First-principles data

formula; space group; case; method; remark; Zr-C bond length (most elongated bond of this type) under a tensile strain of 25% [angstrom]; Zr-C bond length (most elongated bond of this type) under a tensile strain of 27.5% [angstrom]
ZrC; Fm3̄m; [100] tensile deformation with full transverse and shear relaxation; r2SCAN; past the first instability in r2SCAN; 2.945; 3.004